Computed values

| crystal | space group | case | functional | result |
|---|---|---|---|---|
| Ti-Co-Ni-Al compound TiCoNi2Al2 | Amm2 | -0.8% [010] uniaxial strain | r²SCAN | maximum first-shell bond length around titanium 3.141 Å; strain averaged over the two transverse directions 0.266 % |
| ordered In0.5Ga0.5N | P-4m2 | -2% [100] uniaxial strain | GGA-PBE | total energy per atom referenced to zero strain 3.517 meV per atom; uniaxial stress (tension positive) -4.062 GPa |
| WMoSe2Te2 | P3m1 | at 4.5 GPa | HSE | calculated band-gap energy 0.76 eV |
| ClINiO8 | R3 | - | r2SCAN+rVV10 | V/N 13.7 A^3/atom |
| Ta-Nb-Co-Ga compound TaNbCo3Ga | P-6m2 | -1.6% [0001] uniaxial strain | PET-OMat-S (machine-learned potential) | total energy per atom referenced to zero strain 2.627 meV per atom; uniaxial stress (tension positive) -4.045 GPa |
| ordered K0.25Li0.75FeF3 | Pm | - | PBE+U | highest spin magnetic moment among all atomic sites 3.790 μB |
| Cd2MgS2Se | P3m1 | biaxially strained by -0.8% in the (11-20) plane | HSE06@PBE | calculated minimum vertical band gap 1.986 eV |
| BrO2Ta | P4_2/mmc | pressurized to 4.5 GPa | WC | V/N 19.8 A^3/atom |